First-principles data

We ran DFT (r2SCAN) on Ba3ZrRu2O9 (space group P6_3/mmc, no. 194) and found that its average Ba Bader charge is 1.61 e, its average Zr Bader charge is 2.59 e, its average Ru Bader charge is 1.75 e and its average O Bader charge is -1.21 e.
When NbBi2 (space group C2/m) is calculated with r2SCAN+rVV10, the average Nb Bader charge is 0.83 e and the average Bi Bader charge is -0.41 e.
We ran DFT (r2SCAN) on FeRh5Ga6 (space group Immm) and found that its average Fe Bader charge is -0.02 e, its average Rh Bader charge is -0.69 e and its average Ga Bader charge is 0.58 e.
When Ca5Co2Nb4O18 (space group Pc, no. 7) is calculated with r2SCAN+U, the average Ca Bader charge is 1.61 e, the average Co Bader charge is 1.58 e, the average Nb Bader charge is 2.84 e and the average O Bader charge is -1.25 e.
When BaIn2ZrF8 (space group P2/m, no. 10) is calculated with DFT (r2SCAN), the average Ba Bader charge is 1.74 e, the average In Bader charge is 0.94 e, the average Zr Bader charge is 2.88 e and the average F Bader charge is -0.81 e.
We ran DFT (r2SCAN) on Nb3Ga2C (space group P4_132, no. 213) and found that its average Nb Bader charge is 0.98 e, its average Ga Bader charge is -0.55 e and its average C Bader charge is -1.84 e.
We ran DFT (r2SCAN) on Co4Ir (space group I4/m) and found that its average Co Bader charge is 0.21 e and its average Ir Bader charge is -0.85 e.
When RbNaInCl3 (space group P2_1/m, no. 11) is calculated with r2SCAN+rVV10, the average Rb Bader charge is 0.86 e, the average Na Bader charge is 0.88 e, the average In Bader charge is 0.72 e and the average Cl Bader charge is -0.82 e.
We ran DFT (r2SCAN) on KTl2SbF6 (space group P2_1/c, no. 14) and found that its average K Bader charge is 0.89 e, its average Tl Bader charge is 0.87 e, its average Sb Bader charge is 2.24 e and its average F Bader charge is -0.81 e.
When Nb14MoIr (space group P4/mmm, no. 123) is calculated with DFT (r2SCAN), the average Nb Bader charge is 0.19 e, the average Mo Bader charge is -0.70 e and the average Ir Bader charge is -1.96 e.
When In3Ga9Al2 (space group Immm, no. 71) is calculated with DFT (r2SCAN), the average In Bader charge is 0.27 e, the average Ga Bader charge is -0.25 e and the average Al Bader charge is 0.74 e.
We ran DFT (r2SCAN) on Y3Rh7P2 (space group Cmmm, no. 65) and found that its average Y Bader charge is 1.77 e, its average Rh Bader charge is -0.69 e and its average P Bader charge is -0.24 e.
When Nb3Ni4Ge4 (space group Immm) is calculated with DFT (r2SCAN), the average Nb Bader charge is 1.16 e, the average Ni Bader charge is -0.34 e and the average Ge Bader charge is -0.53 e.
When Ta2V11 (space group R-3m) is calculated with DFT (r2SCAN), the average Ta Bader charge is 0.23 e and the average V Bader charge is -0.04 e.
When Ag3F4 (space group I-42d, no. 122) is calculated with DFT (r2SCAN), the average Ag Bader charge is 0.94 e and the average F Bader charge is -0.70 e.
When NiPdNbTe3 (space group P2_1/m, no. 11) is calculated with r2SCAN+rVV10, the average Ni Bader charge is -0.05 e, the average Pd Bader charge is -0.39 e, the average Nb Bader charge is 1.31 e and the average Te Bader charge is -0.29 e.
When fcc terbium(III) hydride is calculated with DFT (r2SCAN), the average Tb Bader charge is 1.86 e and the average H Bader charge is -0.62 e.
When FeOTe (space group Pmma, no. 51) is calculated with r2SCAN+rVV10, the average Fe Bader charge is 1.42 e, the average O Bader charge is -1.29 e and the average Te Bader charge is -0.14 e.
When BaScAu2Sb2 (space group P-3m1, no. 164) is calculated with r2SCAN+rVV10, the average Ba Bader charge is 1.28 e, the average Sc Bader charge is 1.60 e, the average Au Bader charge is -1.01 e and the average Sb Bader charge is -0.43 e.
We ran r2SCAN+U on Mn3Sn3Te2O16 (space group Cm, no. 8) and found that its average Mn Bader charge is 1.75 e, its average Sn Bader charge is 2.55 e, its average Te Bader charge is 3.39 e and its average O Bader charge is -1.23 e.
When GdLuCu2Ge2 (space group P3m1) is calculated with DFT (r2SCAN), the average Gd Bader charge is 1.56 e, the average Lu Bader charge is 1.65 e, the average Cu Bader charge is -0.47 e and the average Ge Bader charge is -1.13 e.
We ran DFT (r2SCAN) on K3Sr(BO3)2 (space group P-3m1, no. 164) and found that its average K Bader charge is 0.86 e, its average Sr Bader charge is 1.65 e, its average B Bader charge is 2.40 e and its average O Bader charge is -1.50 e.
We ran DFT (r2SCAN) on Sr2Ag3Zn5 (space group P-4m2) and found that its average Sr Bader charge is 1.40 e, its average Ag Bader charge is -0.53 e and its average Zn Bader charge is -0.24 e.
We ran DFT (r2SCAN) on CaNiPN (space group P4/nmm, no. 129) and found that its average Ca Bader charge is 1.49 e, its average Ni Bader charge is 0.04 e, its average P Bader charge is 0.50 e and its average N Bader charge is -2.03 e.
When lithium vanadium oxyphosphate (space group Pnma, no. 62) is calculated with r2SCAN+U, the average Li Bader charge is 0.91 e, the average V Bader charge is 2.23 e, the average P Bader charge is 3.90 e and the average O Bader charge is -1.41 e.
We ran DFT (r2SCAN) on La6C3F2 (space group C2/m, no. 12) and found that its average La Bader charge is 1.33 e, its average C Bader charge is -2.04 e and its average F Bader charge is -0.91 e.
When Mg3PdCu2In3 (space group P-62m, no. 189) is calculated with DFT (r2SCAN), the average Mg Bader charge is 1.55 e, the average Pd Bader charge is -2.01 e, the average Cu Bader charge is -0.71 e and the average In Bader charge is -0.41 e.
When Sr3Au2Ge2 (space group C2/m, no. 12) is calculated with DFT (r2SCAN), the average Sr Bader charge is 1.38 e, the average Au Bader charge is -0.97 e and the average Ge Bader charge is -1.11 e.
When Cr2Pd9In (space group P4/mmm) is calculated with DFT (r2SCAN), the average Cr Bader charge is 1.02 e, the average Pd Bader charge is -0.32 e and the average In Bader charge is 0.85 e.
We ran DFT (r2SCAN) on Co3Al9Si (space group P63/mmc) and found that its average Co Bader charge is -3.32 e, its average Al Bader charge is 1.20 e and its average Si Bader charge is -0.87 e.
We ran DFT (r2SCAN) on CaAgP (space group P21/m) and found that its average Ca Bader charge is 1.41 e, its average Ag Bader charge is -0.07 e and its average P Bader charge is -1.34 e.
When Rh4AuZnGa2 (space group P4/mmm, no. 123) is calculated with DFT (r2SCAN), the average Rh Bader charge is -0.38 e, the average Au Bader charge is -0.32 e, the average Zn Bader charge is 0.52 e and the average Ga Bader charge is 0.66 e.